Relaxed structures from a DFT study of an As vacancy near the interface of pseudomorphic Al0.25Ga0.75As on GaAs(001)

They can include metastable forms and reference structures, such as a clean host or a free molecule. Learned potentials proposed many of the starting structures, and made any amorphous part.

A periodic cell (Al12As95Ga84, charge +2, net moment 1 μB), relaxed in r2SCAN:
191
Lattice="11.3359 0 0 0 11.3359 0 0 0 34.0223" pbc="T T T"
As 1.416 1.422 0.688
As 7.086 1.413 0.695
As 9.922 4.249 0.695
As 4.25 4.259 0.695
As 1.412 7.079 0.688
As 7.077 7.086 0.695
As 4.257 9.924 0.688
As 9.913 9.92 0.688
Ga 2.836 0.004 2.109
Ga 8.504 -0.001 2.118
Ga 0.001 2.832 2.118
Ga 5.667 2.835 2.112
Ga 2.831 5.672 2.118
Ga 8.501 5.669 2.112
Ga 5.664 8.505 2.118
Ga 11.332 8.5 2.109
As 4.251 1.418 3.527
As 9.92 1.416 3.531
As 1.416 4.252 3.53
As 7.083 4.252 3.526
As 4.249 7.087 3.531
As 9.918 7.085 3.527
As 1.415 9.921 3.521
As 7.083 9.92 3.53
Ga 8.501 2.835 4.95
Ga 2.831 8.505 4.949
Ga 0.002 11.334 4.95
Ga 5.667 0.001 4.951
Ga 2.834 2.835 4.95
Ga 5.667 5.669 4.95
Ga 11.335 5.669 4.951
Ga 8.501 8.502 4.95
As 1.417 1.417 6.363
As 7.085 1.418 6.363
As 4.251 4.252 6.363
As 9.918 4.251 6.363
As 1.416 7.087 6.363
As 7.084 7.085 6.363
As 4.249 9.92 6.363
As 9.919 9.919 6.363
Ga 2.834 0.001 7.789
Ga 8.502 0 7.787
Ga 0 2.834 7.787
Ga 5.668 2.835 7.789
Ga 2.833 5.669 7.787
Ga 8.501 5.668 7.789
Ga -0.001 8.502 7.789
Ga 5.667 8.503 7.787
As 4.251 1.418 9.2
As 9.919 1.417 9.2
As 1.417 4.251 9.2
As 7.085 4.251 9.2
As 4.25 7.086 9.2
As 9.918 7.085 9.2
As 1.417 9.919 9.2
As 7.085 9.919 9.199
Ga 0 0 10.625
Ga 5.668 0.001 10.625
Ga 2.834 2.835 10.625
Ga 8.502 2.834 10.625
Ga 0 5.668 10.625
Ga 5.668 5.669 10.625
Ga 2.833 8.503 10.625
Ga 8.501 8.502 10.625
As 1.417 1.416 12.037
As 7.085 1.417 12.037
As 4.251 4.252 12.037
As 9.919 4.251 12.037
As 1.417 7.086 12.037
As 7.084 7.085 12.037
As 4.25 9.919 12.037
As 9.92 9.919 12.037
Ga 2.835 0.001 13.461
Ga 8.503 0 13.459
Ga 0 2.833 13.459
Ga 5.669 2.835 13.46
Ga 2.834 5.669 13.459
Ga 8.501 5.668 13.46
Ga -0.001 8.501 13.461
Ga 5.667 8.502 13.459
As 4.252 1.418 14.874
As 9.919 1.417 14.874
As 1.418 4.25 14.871
As 7.086 4.25 14.875
As 4.25 7.086 14.874
As 9.918 7.085 14.874
As 1.418 9.918 14.875
As 7.086 9.918 14.871
Ga 0.001 -0.001 16.292
Ga 5.672 0.001 16.289
Ga 2.835 2.838 16.292
Ga 8.503 2.833 16.295
Ga -0.001 5.664 16.289
Ga 5.668 5.669 16.291
Ga 2.834 8.502 16.296
Ga 8.498 8.501 16.292
As 1.417 1.419 17.706
As 7.085 1.415 17.711
As 4.254 4.253 17.71
As 9.921 4.251 17.711
As 1.414 7.079 17.707
As 7.083 7.083 17.71
As 4.258 9.922 17.707
As 9.917 9.919 17.706
Ga 2.846 0.012 19.116
Ga 8.507 0.001 19.125
Ga -0.001 2.83 19.125
Ga 5.674 2.838 19.125
Ga 2.836 5.67 19.123
Ga 8.498 5.662 19.125
Ga 5.667 8.501 19.123
Ga 11.325 8.49 19.116
As 1.418 4.249 20.548
As 4.249 7.087 20.55
As 1.417 9.919 20.514
As 7.088 9.918 20.548
As 4.258 1.424 20.552
As 9.919 1.417 20.553
As 7.087 4.249 20.553
As 9.913 7.078 20.552
Ga 2.817 8.518 21.931
Al 0.016 11.321 21.93
Al 5.689 0.016 21.96
Ga 8.503 2.833 21.973
Ga 2.857 2.858 21.965
Al 11.321 5.648 21.961
Al 5.668 5.669 21.962
Ga 8.479 8.479 21.965
As 1.386 1.429 23.371
As 7.1 1.413 23.402
As 9.923 4.236 23.402
As 4.255 4.273 23.402
As 1.447 7.068 23.372
As 7.063 7.081 23.402
As 4.268 9.889 23.371
As 9.907 9.951 23.371
Ga 3.063 0.227 24.605
Ga 11.109 8.273 24.605
Ga 8.512 0.011 24.848
Ga 11.326 2.824 24.847
Ga 5.697 2.863 24.797
Ga 8.473 5.638 24.797
Ga 2.86 5.689 24.856
Ga 5.647 8.476 24.854
As 1.417 4.256 26.225
As 7.08 9.919 26.225
As 10.045 1.291 26.265
As 4.28 1.453 26.264
As 7.081 4.254 26.255
As 9.883 7.057 26.264
As 4.099 7.237 26.285
Ga 2.468 8.869 27.525
Ga 8.555 2.781 27.648
Al 5.601 5.736 27.623
Al 0.249 11.086 27.593
Ga 2.809 2.849 27.669
Al 0.025 5.67 27.663
Ga 8.489 8.527 27.669
Al 5.666 11.311 27.663
As 1.425 1.368 29.035
As 7.088 1.411 29.045
As 9.925 4.248 29.045
As 4.254 4.266 29.045
As 1.417 7.145 29.017
As 7.07 7.083 29.045
As 4.191 9.92 29.018
As 9.967 9.911 29.036
Ga 2.832 5.703 30.442
Ga 5.633 8.504 30.443
Ga 2.862 0.012 30.489
Ga 8.523 0.002 30.453
Ga 5.673 2.842 30.468
Ga 11.334 2.812 30.453
Ga 8.494 5.662 30.468
Ga 11.323 8.472 30.489
As 4.262 1.434 31.896
As 9.922 1.413 31.883
As 1.419 4.255 31.851
As 7.085 4.251 31.887
As 4.243 7.092 31.882
As 9.901 7.074 31.896
As 1.416 9.919 31.879
As 7.081 9.917 31.851
Al 5.679 0.001 33.291
Ga 8.503 2.832 33.306
Ga 2.832 2.851 33.299
Al -0.001 5.656 33.291
Al 5.663 5.673 33.297
Ga 2.827 8.509 33.306
Ga 8.485 8.504 33.299
Al 0.005 11.331 33.299

A periodic cell (Al12As95Ga84, charge -4, net moment 1 μB), relaxed in r2SCAN:
191
Lattice="11.3359 0 0 0 11.3359 0 0 0 34.0223" pbc="T T T"
As 1.429 1.36 0.67
As 7.104 1.368 0.661
As 4.261 4.207 0.675
As 9.934 4.197 0.663
As 1.422 7.026 0.651
As 7.095 7.041 0.675
As 4.274 9.879 0.652
As 9.943 9.873 0.67
Ga 0.013 2.785 2.077
Ga 5.683 2.788 2.075
Ga 2.839 5.629 2.078
Ga 8.514 5.62 2.076
Ga 0.015 8.449 2.075
Ga 5.673 8.463 2.078
Ga 2.852 11.288 2.075
Ga 8.517 11.29 2.077
As 4.255 1.379 3.51
As 9.922 1.378 3.513
As 1.416 4.215 3.511
As 7.087 4.213 3.512
As 9.921 7.045 3.511
As 4.249 7.05 3.512
As 1.424 9.876 3.509
As 7.086 9.884 3.511
Ga 2.839 2.805 4.923
Ga 8.507 2.803 4.926
Ga 0.002 5.637 4.927
Ga 5.67 5.639 4.923
Ga 2.838 8.472 4.93
Ga 8.505 8.471 4.923
Ga 0.007 11.302 4.923
Ga 5.672 11.307 4.927
As 1.412 1.394 6.354
As 7.079 1.395 6.357
As 4.245 4.229 6.355
As 9.913 4.228 6.357
As 1.41 7.062 6.357
As 7.078 7.063 6.355
As 4.246 9.898 6.357
As 9.914 9.896 6.354
Ga 0.002 2.824 7.773
Ga 5.669 2.825 7.774
Ga 2.835 5.658 7.774
Ga 8.502 5.659 7.774
Ga 0 8.492 7.775
Ga 5.669 8.492 7.774
Ga 2.835 11.327 7.774
Ga 8.504 11.326 7.773
As 4.243 1.416 9.201
As 9.911 1.416 9.2
As 1.408 4.25 9.201
As 7.076 4.25 9.201
As 4.242 7.084 9.201
As 9.91 7.083 9.201
As 1.408 9.918 9.201
As 7.076 9.918 9.201
Ga -0.001 0.013 10.622
Ga 5.668 0.013 10.624
Ga 2.834 2.848 10.622
Ga 8.502 2.847 10.623
Ga 0 5.682 10.624
Ga 5.668 5.681 10.622
Ga 2.834 8.516 10.624
Ga 8.501 8.515 10.622
As 1.407 1.44 12.046
As 7.076 1.439 12.049
As 4.241 4.273 12.047
As 9.909 4.272 12.049
As 1.407 7.108 12.05
As 7.075 7.106 12.047
As 4.24 9.941 12.05
As 9.908 9.941 12.046
Ga 2.827 0.035 13.473
Ga 8.498 0.033 13.473
Ga 5.664 2.868 13.473
Ga 11.333 2.867 13.473
Ga 2.831 5.701 13.473
Ga 8.498 5.702 13.473
Ga 5.664 8.534 13.473
Ga 11.33 8.539 13.473
As 4.236 1.46 14.891
As 9.906 1.457 14.892
As 1.406 4.291 14.892
As 7.071 4.293 14.894
As 4.237 7.126 14.894
As 9.904 7.128 14.892
As 1.397 9.967 14.893
As 7.073 9.958 14.892
Ga 5.653 0.045 16.318
Ga 11.319 0.053 16.334
Ga 2.823 2.883 16.328
Ga 8.491 2.881 16.321
Ga 5.656 5.716 16.327
Ga 11.326 5.719 16.318
Ga 8.49 8.549 16.328
Ga 2.817 8.555 16.317
As 1.396 1.478 17.746
As 7.061 1.468 17.729
As 4.229 4.309 17.743
As 9.902 4.308 17.729
As 1.394 7.146 17.73
As 7.061 7.141 17.743
As 4.224 9.976 17.73
As 9.893 9.974 17.745
Ga 2.807 0.053 19.178
Ga 8.458 0.052 19.18
Ga 5.645 2.882 19.169
Ga 11.317 2.912 19.181
Ga 2.808 5.74 19.174
Ga 8.487 5.724 19.169
Ga 5.629 8.561 19.174
Ga 11.316 8.562 19.178
As 4.216 1.481 20.583
As 9.892 1.475 20.56
As 7.059 4.307 20.571
As 1.382 4.355 20.595
As 9.885 7.15 20.583
As 4.207 7.159 20.599
As 1.399 9.967 20.591
As 7.013 9.984 20.593
Al 11.299 0.06 22.004
Ga 2.79 2.908 22.011
Ga 8.476 2.884 22.004
Al 5.634 5.724 22.002
Ga 8.451 8.568 22.011
Al 5.569 0.038 22.06
Al 11.321 5.791 22.062
Ga 2.796 8.563 22.091
As 1.4 1.473 23.378
As 7.044 1.464 23.394
As 4.216 4.326 23.419
As 9.892 4.312 23.394
As 7.029 7.139 23.419
As 9.882 9.956 23.376
As 1.326 7.24 23.535
As 4.119 10.029 23.533
Ga 8.518 0.068 24.805
Ga 11.278 2.829 24.805
Ga 5.644 2.877 24.83
Ga 8.468 5.701 24.831
Ga 2.79 5.757 24.857
Ga 5.59 8.556 24.857
Ga 2.522 0.007 25.097
Ga -0.001 8.826 25.101
As 10.094 1.25 26.238
As 4.266 1.427 26.198
As 1.42 4.228 26.218
As 7.089 4.252 26.233
As 9.914 7.077 26.2
As 7.115 9.922 26.218
As 4.132 7.21 26.313
Al 0.826 10.518 26.878
Ga 8.6 2.731 27.551
Al 0.006 5.66 27.612
Al 5.628 5.702 27.613
Al 5.671 11.325 27.611
Ga 2.837 2.772 27.651
Ga 8.559 8.494 27.654
Ga 2.558 8.772 27.676
As 1.392 1.174 28.826
As 10.148 9.935 28.834
As 7.144 1.368 29.01
As 4.277 4.218 29.036
As 9.959 4.182 29.009
As 7.108 7.048 29.036
As 1.448 7.017 29.066
As 4.312 9.877 29.064
Ga 0.076 2.671 30.305
Ga 8.643 11.24 30.308
Ga 5.714 2.784 30.415
Ga 8.534 5.603 30.415
Ga 11.319 8.454 30.383
Ga 2.865 11.332 30.381
Ga 2.848 5.601 30.452
Ga 5.716 8.468 30.453
As 9.96 1.353 31.821
As 1.425 4.138 31.828
As 1.439 9.875 31.824
As 7.173 9.887 31.831
As 4.284 1.376 31.857
As 7.108 4.205 31.863
As 4.271 7.042 31.868
As 9.938 7.029 31.859
Ga 8.537 2.769 33.234
Al 0.021 5.588 33.229
Ga 2.838 8.467 33.246
Al 0.029 11.276 33.239
Al 5.715 11.283 33.23
Ga 2.856 2.777 33.261
Al 5.682 5.623 33.266
Ga 8.528 8.449 33.262

A periodic cell (Al12As95Ga84, charge -3), relaxed in r2SCAN:
191
Lattice="11.3359 0 0 0 11.3359 0 0 0 34.0223" pbc="T T T"
As 1.446 1.378 0.675
As 7.122 1.386 0.667
As 4.279 4.224 0.679
As 9.951 4.215 0.667
As 1.44 7.045 0.657
As 7.112 7.058 0.68
As 4.292 9.897 0.657
As 9.959 9.891 0.674
Ga 0.03 2.802 2.079
Ga 5.699 2.805 2.078
Ga 2.857 5.646 2.08
Ga 8.531 5.637 2.077
Ga 0.031 8.468 2.077
Ga 5.69 8.48 2.08
Ga 2.869 11.305 2.076
Ga 8.534 11.307 2.079
As 4.273 1.398 3.515
As 9.94 1.396 3.517
As 1.435 4.233 3.516
As 7.105 4.231 3.516
As 4.268 7.069 3.517
As 9.939 7.064 3.515
As 1.442 9.895 3.514
As 7.104 9.902 3.516
Ga 2.852 2.818 4.926
Ga 8.52 2.817 4.929
Ga 0.016 5.651 4.929
Ga 5.684 5.653 4.926
Ga 2.851 8.486 4.932
Ga 8.518 8.485 4.926
Ga 0.021 11.316 4.925
Ga 5.686 11.321 4.929
As 1.426 1.409 6.357
As 7.094 1.41 6.36
As 4.259 4.244 6.358
As 9.927 4.243 6.359
As 1.424 7.077 6.36
As 7.093 7.077 6.358
As 4.26 9.912 6.36
As 9.928 9.91 6.357
Ga 0.006 2.829 7.776
Ga 5.673 2.83 7.777
Ga 2.839 5.663 7.777
Ga 8.507 5.663 7.777
Ga 0.005 8.497 7.777
Ga 5.673 8.497 7.777
Ga 2.84 11.332 7.777
Ga 8.508 11.33 7.776
As 4.248 1.422 9.202
As 9.916 1.421 9.201
As 1.413 4.255 9.202
As 7.081 4.255 9.202
As 4.247 7.089 9.202
As 9.915 7.089 9.202
As 1.413 9.923 9.201
As 7.081 9.923 9.202
Ga 5.661 0.007 10.627
Ga 11.329 0.007 10.625
Ga 2.828 2.841 10.625
Ga 8.496 2.84 10.626
Ga 5.661 5.675 10.625
Ga 11.329 5.675 10.627
Ga 2.827 8.509 10.626
Ga 8.495 8.508 10.625
As 1.401 1.434 12.043
As 7.07 1.433 12.045
As 4.236 4.267 12.044
As 9.904 4.266 12.045
As 1.401 7.102 12.046
As 7.069 7.1 12.044
As 4.235 9.935 12.046
As 9.902 9.935 12.042
Ga 2.813 0.02 13.474
Ga 8.484 0.017 13.475
Ga 5.65 2.853 13.475
Ga 11.319 2.852 13.475
Ga 2.817 5.686 13.475
Ga 8.483 5.686 13.475
Ga 5.65 8.519 13.475
Ga 11.316 8.524 13.474
As 4.223 1.446 14.886
As 9.893 1.443 14.887
As 1.392 4.277 14.887
As 7.058 4.279 14.889
As 4.224 7.112 14.889
As 9.891 7.114 14.886
As 7.059 9.944 14.887
As 1.384 9.953 14.888
Ga 5.635 0.027 16.318
Ga 11.301 0.035 16.333
Ga 2.805 2.864 16.328
Ga 8.474 2.862 16.322
Ga 5.638 5.698 16.327
Ga 11.309 5.701 16.318
Ga 2.799 8.537 16.317
Ga 8.472 8.531 16.328
As 1.379 1.46 17.739
As 7.045 1.451 17.723
As 4.213 4.292 17.737
As 9.885 4.291 17.723
As 1.377 7.129 17.724
As 7.044 7.123 17.737
As 4.207 9.959 17.724
As 9.876 9.957 17.739
Ga 2.79 0.036 19.177
Ga 8.441 0.035 19.179
Ga 5.629 2.865 19.168
Ga 11.301 2.894 19.18
Ga 2.792 5.723 19.172
Ga 8.471 5.707 19.168
Ga 5.613 8.544 19.172
Ga 11.3 8.546 19.177
As 4.201 1.466 20.577
As 9.876 1.46 20.555
As 1.368 4.338 20.588
As 7.045 4.291 20.565
As 4.193 7.143 20.593
As 9.87 7.135 20.577
As 1.384 9.952 20.585
As 6.998 9.968 20.588
Al 11.288 0.049 22.002
Ga 2.78 2.896 22.01
Ga 8.464 2.872 22.004
Al 5.623 5.713 22
Ga 8.44 8.557 22.01
Al 5.558 0.026 22.059
Al 11.31 5.778 22.059
Ga 2.785 8.551 22.089
As 1.39 1.463 23.373
As 7.034 1.454 23.391
As 4.207 4.316 23.415
As 9.882 4.302 23.391
As 7.02 7.129 23.415
As 9.873 9.946 23.373
As 1.317 7.228 23.53
As 4.108 10.019 23.53
Ga 8.512 0.062 24.804
Ga 11.274 2.824 24.804
Ga 5.639 2.872 24.83
Ga 8.464 5.697 24.83
Ga 2.785 5.752 24.856
Ga 5.585 8.551 24.856
Ga 2.517 0.003 25.096
Ga 11.332 8.82 25.096
As 10.092 1.245 26.235
As 4.262 1.424 26.198
As 1.417 4.225 26.216
As 7.088 4.249 26.232
As 9.912 7.074 26.198
As 7.112 9.919 26.216
As 4.128 7.208 26.311
Al 0.818 10.517 26.877
Ga 8.604 2.732 27.552
Al 0.009 5.663 27.61
Al 5.631 5.705 27.612
Al 5.674 11.328 27.61
Ga 2.839 2.775 27.652
Ga 8.562 8.497 27.652
Ga 2.561 8.776 27.677
As 1.396 1.183 28.834
As 10.154 9.94 28.833
As 7.149 1.372 29.011
As 4.283 4.224 29.037
As 9.964 4.188 29.01
As 7.113 7.054 29.037
As 1.454 7.021 29.067
As 4.316 9.883 29.066
Ga 0.085 2.684 30.307
Ga 8.653 11.251 30.307
Ga 2.874 0.007 30.383
Ga 5.724 2.793 30.415
Ga 8.543 5.613 30.415
Ga 11.33 8.463 30.383
Ga 2.858 5.611 30.453
Ga 5.725 8.478 30.452
As 9.972 1.365 31.825
As 1.437 4.152 31.833
As 1.45 9.887 31.827
As 7.185 9.9 31.833
As 4.295 1.388 31.861
As 7.12 4.217 31.865
As 9.948 7.041 31.861
As 4.283 7.054 31.872
Ga 8.552 2.785 33.235
Al 0.037 5.606 33.232
Ga 2.853 8.483 33.246
Al 0.044 11.292 33.24
Al 5.731 11.299 33.232
Ga 2.872 2.793 33.262
Al 5.698 5.639 33.267
Ga 8.543 8.465 33.262

A periodic cell (Al12As95Ga84, charge -2, net moment 1 μB), relaxed in r2SCAN:
191
Lattice="11.3359 0 0 0 11.3359 0 0 0 34.0223" pbc="T T T"
As 1.44 1.391 0.667
As 7.111 1.391 0.661
As 4.271 4.232 0.671
As 9.946 4.226 0.661
As 1.431 7.05 0.653
As 7.104 7.066 0.671
As 4.286 9.906 0.654
As 9.945 9.896 0.666
Ga 0.023 2.811 2.08
Ga 5.691 2.812 2.077
Ga 8.524 5.645 2.077
Ga 2.849 5.651 2.081
Ga 0.019 8.473 2.076
Ga 5.685 8.486 2.081
Ga 2.863 11.317 2.076
Ga 8.525 11.313 2.08
As 4.268 1.404 3.512
As 9.934 1.402 3.511
As 1.43 4.238 3.513
As 7.1 4.236 3.51
As 4.263 7.073 3.511
As 9.932 7.068 3.512
As 1.435 9.901 3.504
As 7.098 9.906 3.513
Ga 2.847 2.823 4.928
Ga 8.515 2.821 4.927
Ga 0.011 5.655 4.93
Ga 5.68 5.656 4.926
Ga 2.845 8.491 4.928
Ga 8.513 8.489 4.928
Ga 0.015 11.321 4.924
Ga 5.681 11.325 4.93
As 1.423 1.41 6.354
As 7.091 1.412 6.357
As 4.257 4.247 6.356
As 9.924 4.245 6.357
As 1.422 7.08 6.356
As 7.09 7.079 6.356
As 4.256 9.914 6.356
As 9.926 9.913 6.354
Ga 0.004 2.83 7.776
Ga 5.672 2.831 7.777
Ga 2.837 5.665 7.777
Ga 8.505 5.664 7.777
Ga 0.003 8.499 7.777
Ga 5.671 8.499 7.777
Ga 2.837 11.333 7.777
Ga 8.506 11.332 7.776
As 4.248 1.421 9.201
As 9.916 1.42 9.2
As 1.413 4.255 9.2
As 7.082 4.254 9.201
As 4.247 7.089 9.201
As 9.915 7.088 9.201
As 1.414 9.922 9.201
As 7.081 9.923 9.2
Ga 5.662 0.006 10.627
Ga 11.33 0.006 10.625
Ga 2.829 2.84 10.625
Ga 8.497 2.839 10.626
Ga 5.662 5.674 10.625
Ga 11.33 5.674 10.627
Ga 2.828 8.508 10.627
Ga 8.496 8.507 10.625
As 1.405 1.43 12.044
As 7.073 1.429 12.046
As 4.239 4.263 12.045
As 9.906 4.263 12.046
As 1.404 7.099 12.048
As 7.073 7.097 12.045
As 4.237 9.932 12.048
As 9.906 9.931 12.044
Ga 2.816 0.016 13.476
Ga 8.488 0.013 13.474
Ga 5.654 2.849 13.475
Ga 11.322 2.848 13.474
Ga 2.821 5.682 13.474
Ga 8.487 5.682 13.475
Ga 5.654 8.515 13.474
Ga 11.32 8.52 13.476
As 4.229 1.44 14.89
As 9.899 1.437 14.889
As 1.398 4.271 14.889
As 7.064 4.272 14.893
As 4.231 7.105 14.891
As 9.896 7.107 14.89
As 1.39 9.946 14.894
As 7.065 9.938 14.889
Ga 5.643 0.02 16.317
Ga 11.307 0.029 16.334
Ga 2.811 2.859 16.328
Ga 8.481 2.855 16.322
Ga 5.645 5.691 16.327
Ga 11.316 5.693 16.317
Ga 2.809 8.527 16.319
Ga 8.477 8.524 16.327
As 7.055 1.44 17.728
As 1.387 1.453 17.744
As 4.22 4.285 17.742
As 9.896 4.281 17.728
As 1.387 7.117 17.73
As 7.051 7.116 17.742
As 4.219 9.949 17.73
As 9.882 9.948 17.744
Ga 2.799 0.025 19.172
Ga 8.45 0.024 19.183
Ga 5.637 2.855 19.163
Ga 11.311 2.886 19.183
Ga 2.8 5.711 19.177
Ga 8.481 5.698 19.163
Ga 5.624 8.536 19.177
Ga 11.311 8.537 19.172
As 4.215 1.449 20.577
As 9.891 1.444 20.564
As 1.38 4.323 20.605
As 7.055 4.281 20.563
As 4.195 7.14 20.601
As 9.887 7.121 20.577
As 1.393 9.942 20.587
As 7.013 9.956 20.605
Al 11.304 0.032 22.008
Ga 2.796 2.869 22.009
Ga 8.476 2.86 21.99
Al 5.631 5.704 21.985
Ga 8.467 8.54 22.009
Al 5.561 0.013 22.064
Al 11.323 5.775 22.064
Ga 2.787 8.548 22.094
As 1.412 1.43 23.397
As 7.047 1.444 23.386
As 4.22 4.302 23.404
As 9.892 4.289 23.386
As 7.034 7.116 23.404
As 9.905 9.924 23.397
As 1.318 7.236 23.552
As 4.1 10.018 23.552
Ga 8.507 0.033 24.78
Ga 11.303 2.829 24.78
Ga 5.655 2.869 24.813
Ga 2.785 5.726 24.824
Ga 8.466 5.681 24.812
Ga 5.609 8.551 24.824
Ga 2.541 0.005 25.174
Ga 11.33 8.795 25.174
As 10.076 1.26 26.198
As 4.281 1.446 26.207
As 1.421 4.225 26.212
As 7.11 4.225 26.225
As 9.89 7.055 26.207
As 7.111 9.915 26.212
As 4.181 7.154 26.255
Al 0.582 10.754 26.908
Al 5.686 0.005 27.597
Ga 8.605 2.731 27.581
Ga 2.844 2.79 27.647
Al 5.659 5.677 27.613
Al 11.331 5.65 27.597
Ga 8.547 8.492 27.646
Ga 2.675 8.661 27.614
As 1.393 1.209 28.836
As 10.127 9.944 28.836
As 7.141 1.377 29.018
As 4.276 4.235 29.035
As 9.959 4.195 29.018
As 1.423 7.05 29.031
As 7.101 7.06 29.035
As 4.286 9.913 29.031
Ga 0.066 2.695 30.322
Ga 8.641 11.27 30.323
Ga 2.848 0.01 30.387
Ga 5.712 2.804 30.422
Ga 2.857 5.641 30.436
Ga 8.532 5.624 30.422
Ga 5.695 8.479 30.436
Ga 11.326 8.489 30.387
As 4.281 1.393 31.848
As 9.963 1.373 31.831
As 1.431 4.173 31.811
As 9.944 7.056 31.848
As 1.441 9.895 31.831
As 7.163 9.905 31.811
As 7.112 4.225 31.863
As 4.268 7.068 31.866
Ga 8.541 2.795 33.244
Al 0.029 5.617 33.227
Al 0.035 11.301 33.249
Al 5.719 11.307 33.228
Ga 2.863 2.809 33.254
Al 5.689 5.647 33.265
Ga 2.845 8.492 33.258
Ga 8.528 8.473 33.254

A periodic cell (Al12As95Ga84, charge -1), relaxed in r2SCAN:
191
Lattice="11.3359 0 0 0 11.3359 0 0 0 34.0223" pbc="T T T"
As 1.414 1.414 0.688
As 7.092 1.414 0.696
As 9.922 4.244 0.696
As 4.257 4.259 0.698
As 1.419 7.078 0.685
As 7.077 7.08 0.698
As 4.258 9.916 0.685
As 9.922 9.922 0.688
Ga 0.002 2.827 2.11
Ga 5.671 2.832 2.107
Ga 2.836 5.672 2.111
Ga 8.504 5.665 2.107
Ga 0.004 8.501 2.1
Ga 5.665 8.501 2.111
Ga 2.835 11.332 2.1
Ga 8.508 11.334 2.11
As 4.252 1.414 3.526
As 9.923 1.413 3.536
As 7.086 4.25 3.531
As 1.418 4.25 3.53
As 4.25 7.086 3.536
As 9.922 7.085 3.526
As 1.419 9.918 3.528
As 7.086 9.918 3.53
Ga 5.668 -0.001 4.943
Ga 2.835 2.832 4.942
Ga 8.503 2.833 4.946
Ga 0.001 5.668 4.944
Ga 5.669 5.667 4.946
Ga 2.833 8.503 4.947
Ga 8.504 8.501 4.942
Ga 0.003 11.333 4.947
As 1.419 1.416 6.366
As 7.084 1.416 6.366
As 4.251 4.249 6.365
As 9.92 4.252 6.366
As 1.416 7.084 6.367
As 7.087 7.085 6.365
As 4.252 9.92 6.367
As 9.92 9.917 6.366
Ga 2.835 0.001 7.784
Ga 8.502 -0.001 7.782
Ga 0.001 2.834 7.782
Ga 5.668 2.833 7.783
Ga 2.834 5.667 7.782
Ga 8.503 5.668 7.783
Ga -0.001 8.501 7.784
Ga 5.669 8.502 7.782
As 4.251 1.418 9.204
As 9.918 1.418 9.2
As 1.417 4.251 9.203
As 7.085 4.251 9.202
As 4.251 7.085 9.2
As 9.918 7.085 9.204
As 1.417 9.919 9.202
As 7.085 9.919 9.203
Ga 5.668 0 10.623
Ga 11.335 0.001 10.619
Ga 2.833 2.835 10.623
Ga 8.502 2.834 10.62
Ga 0 5.668 10.623
Ga 5.667 5.669 10.62
Ga 2.834 8.502 10.619
Ga 8.501 8.503 10.623
As 1.414 1.417 12.038
As 7.085 1.418 12.039
As 4.25 4.253 12.038
As 9.918 4.251 12.039
As 1.418 7.087 12.038
As 7.083 7.086 12.038
As 4.249 9.918 12.038
As 9.919 9.922 12.038
Ga 8.502 0.002 13.46
Ga 5.667 2.835 13.458
Ga 11.334 2.834 13.46
Ga 2.834 5.67 13.46
Ga 8.501 5.669 13.458
Ga 0.002 8.507 13.458
Ga 5.666 8.502 13.46
Ga 2.829 11.334 13.458
As 4.245 1.416 14.868
As 9.917 1.418 14.878
As 1.416 4.252 14.874
As 7.083 4.252 14.874
As 4.248 7.088 14.878
As 9.92 7.091 14.868
As 1.415 9.921 14.881
As 7.084 9.92 14.874
Ga 5.66 0.001 16.29
Ga 11.332 0.004 16.305
Ga 2.831 2.831 16.294
Ga 8.499 2.836 16.3
Ga -0.001 5.676 16.29
Ga 5.667 5.669 16.298
Ga 2.832 8.504 16.306
Ga 8.505 8.504 16.294
As 1.414 1.423 17.717
As 7.07 1.418 17.702
As 4.25 4.245 17.705
As 9.918 4.266 17.702
As 1.411 7.083 17.715
As 7.091 7.086 17.705
As 4.253 9.924 17.715
As 9.913 9.921 17.717
Ga 2.831 0.002 19.143
Ga 8.478 0.002 19.129
Ga 5.665 2.835 19.139
Ga 11.333 2.858 19.13
Ga 2.831 5.654 19.128
Ga 8.501 5.671 19.14
Ga 5.682 8.505 19.129
Ga 11.334 8.505 19.143
As 9.88 1.456 20.511
As 4.282 7.054 20.515
As 4.25 1.425 20.561
As 1.415 4.258 20.566
As 7.085 4.251 20.555
As 9.911 7.086 20.561
As 1.42 9.916 20.55
As 7.079 9.921 20.566
Al 11.292 0.044 21.902
Ga 2.877 8.459 21.926
Al 5.655 0.005 21.995
Ga 2.839 2.839 22.002
Ga 8.49 2.846 22.004
Al 5.678 5.658 21.991
Al 11.331 5.682 21.995
Ga 8.498 8.498 22.003
As 1.373 1.407 23.344
As 9.93 9.963 23.345
As 7.085 1.408 23.417
As 4.248 4.265 23.419
As 9.928 4.251 23.417
As 1.446 7.106 23.367
As 7.071 7.088 23.419
As 4.23 9.89 23.367
Ga 0.411 8.936 24.701
Ga 2.401 10.928 24.701
Ga 0.002 2.794 24.829
Ga 5.595 2.763 24.837
Ga 2.848 5.727 24.845
Ga 8.573 5.742 24.837
Ga 5.609 8.488 24.845
Ga 8.542 11.333 24.829
As 4.061 1.226 26.12
As 10.111 7.275 26.12
As 1.42 4.252 26.215
As 7.084 4.252 26.213
As 7.083 9.915 26.215
As 10.088 1.248 26.285
As 4.06 7.276 26.32
Ga 2.839 2.774 27.587
Ga 8.559 2.776 27.614
Al 0.009 5.732 27.589
Al 5.601 5.735 27.591
Ga 8.562 8.496 27.587
Al 5.603 11.326 27.589
Ga 2.366 8.968 27.712
Al 0.336 11 27.679
As 7.067 1.399 29.001
As 4.25 4.237 29.001
As 9.937 4.268 29.001
As 7.098 7.085 29.001
As 1.437 1.388 29.055
As 1.409 7.097 29.064
As 4.237 9.927 29.063
As 9.948 9.899 29.055
Ga 8.503 0.001 30.426
Ga 5.678 2.839 30.427
Ga 11.335 2.833 30.426
Ga 2.842 5.661 30.43
Ga 8.496 5.658 30.427
Ga 5.674 8.494 30.429
Ga 2.882 0.028 30.494
Ga 11.308 8.454 30.494
As 4.28 1.446 31.907
As 9.916 1.42 31.861
As 1.421 4.245 31.866
As 7.088 4.248 31.868
As 4.261 7.075 31.865
As 9.89 7.056 31.907
As 1.419 9.916 31.874
As 7.09 9.915 31.866
Ga 2.836 2.845 33.3
Ga 8.505 2.831 33.285
Al 0.002 5.652 33.289
Al 5.671 5.666 33.282
Ga 2.837 8.499 33.279
Ga 8.491 8.5 33.3
Al 0.002 11.334 33.276
Al 5.684 11.334 33.289
